crystal & space group & system & theory & result \\
\hline
PbThMo$_{10}$Re$_2$Se$_4$S$_{12}$ & #2 & - & DFT (r2SCAN) & formation energy from the elements -0.88 eV per atom \\
NbSi2P4 & R3m & - & r²SCAN+D4 & volumetric mass density 3.35 g/cm³; energy relative to competing phases 58 meV per atom; total density of states (TDOS) at E$_F$ 0.26 per eV per atom \\
WTe7O24 & R-3 & - & DFT (r2SCAN) & Young's modulus 253 GPa \\
ordered CaTa$_{0.5}$Nb$_{0.5}$O$_2$F & #28 & - & r²SCAN, harmonic & minimum optical phonon frequency at q = 0 (r2SCAN, imaginary given as negative) 34 cm-1; ω$_{max}$(Γ) (r2SCAN, no LO-TO splitting) 711 cm-1; DFT (r2SCAN) frequency of the lowest-lying period-doubling lattice mode (imaginary taken as negative) 20 cm-1; frequency of the leading phonon instability in r²SCAN (negative, 0 if no mode is unstable) 0 cm-1; highest frequency in the r²SCAN phonon dispersion 721 cm-1; centre of gravity of the r²SCAN vibrational density of states 340 cm-1 \\
YAsO$_3$ & #11 & - & r²SCAN+rVV10 & volumetric mass density 5.67 g/cm³; cohesive energy E$_c$ 5.83 eV per atom \\
Ba3ScSbTeS3 & P-3 & (11-20) surface & r²SCAN+rVV10 & surface formation energy 0.62 J m-2 \\
Sr$_2$AlTaN$_4$ & #82 & - & HSE06, of the electrons alone, at long wavelengths & birefringence magnitude 0.049; index of refraction 2.217 \\
ScTi$_2$W$_2$MoC$_6$ & #194 & - & DFT (r2SCAN) & average volume per atom 10.4 Å3/atom \\
CsRbAgIn$_3$Te$_6$ & #15 & - & hybrid DFT (HSE06) & computed band-gap energy 1.86 eV \\
ScCuSn & F-43m & - & hybrid DFT (HSE06) & volumetric mass density 6.30 g/cm³ \\
Be$_2$(BO$_3$)F & #155 & - & GW (G0W0@r²SCAN) & computed band-gap energy 10.10 eV \\
K3Zn7TlSn6Sb10 & R3c & (02-21) surface & DFT (r2SCAN) & surface formation energy 0.40 J m-2 \\
LiRu$_2$Os$_3$B$_9$ & #189 & - & DFT (r2SCAN) & formation energy from the elements -0.12 eV per atom \\
(OF2)(PF5) & P1 & - & r²SCAN+rVV10 & formation energy from the elements -1.88 eV per atom \\
PbAs$_2$Te$_4$ & #12 & - & hybrid DFT (HSE06) & computed band-gap energy 1.01 eV \\
ScHf$_3$Be$_4$Ge$_4$ & #164 & (0001) surface & DFT (PBEsol) & surface formation energy 2.09 J m-2 \\